Q: What does r2SCAN give for orthorhombic Nb12Sn3Te [Pmmm]?
A: The CIE L* is 80, the CIE a* is 0.00, the yellowness (b*) is 1 and the CIE 1976 a,b chroma is 1.

Task: estimate the r2SCAN result for monoclinic Zr3Ni4As4 [Pm].
Answer: plasma frequency 1.14 eV, Fermi velocity v_F (rms) 2.14 ×10⁵ m/s, ρ_0λ product 88.4 ×10⁻¹⁶ Ω m², smallest intraband plasma frequency 0.90 eV, ω_p,max 1.24 eV and best-axis ρλ 72.1 ×10⁻¹⁶ Ω m²